First-principles data

We ran r²SCAN+rVV10 on the (100) facet of Ag$_4$Mg$_{14}$InSbTe$_{20}$ [I$\bar{4}$] and found that its surface energy is 0.45 J m-2. When the (20$\bar{1}$) facet of KBa$_{15}$NpW$_7$O$_{40}$ [Cm] is calculated with r2SCAN, the surface energy is 0.55 J m-2. We ran r2SCAN on the (001) surface of LiMg2AlF8 [P-421m] and found that its surface energy is 0.67 J m-2. We ran r2SCAN on the (001) surface of Li2CuAlP2 [P-4m2] and found that its surface energy is 0.78 J m-2. We ran r2SCAN on the (01-12) surface of Mg2Ni3Pt [R-3m] and found that its surface energy is 1.74 J m-2. When the (11$\bar{2}$) facet of Ca$_2$DyTaO$_6$ (calcium dysprosium tantalum oxide) [P2$_1$/c] is calculated with r2SCAN, the surface energy is 1.31 J m-2. When the (10$\bar{1}$1) facet of K$_7$NaSn$_8$O$_{12}$ (potassium sodium tin oxide) [R3] is calculated with r2SCAN (remark: may be polar), the surface energy is 0.53 J m-2. When the (132) facet of ordered Sn$_{0.1}$Si$_{0.9}$ [I$\bar{4}$] is calculated with r2SCAN (remark: may be polar), the surface energy is 1.54 J m-2. When the (100) facet of Ti$_3$GeO$_8$ [P$\bar{4}$m2] is calculated with r2SCAN, the surface energy is 0.94 J m-2. When the (041) surface of Rh5Ge3 [Pbam] is calculated with r2SCAN, the surface energy is 1.61 J m-2. We ran r2SCAN on the (102) surface of CaPd2As2 [I4/mmm] and found that its surface energy is 0.72 J m-2. We ran r2SCAN on the (310) facet of YTaO$_4$ (yttrium tantalum oxide) [I4$_1$/amd] and found that its surface energy is 0.85 J m-2.